zinc-blende AlP (F-43m), Cr on Al's site, charge +1, 2 unpaired electrons
functional: hybrid DFT (HSE06)
on-site IFC of Cr (isotropic): 12.2 eV/Å²